{"formula": "CuBi2O6", "sg": "C2", "xc": "DFT-r2SCAN", "mean distance between the copper site and the 4 closest atoms [angstrom]": 1.889}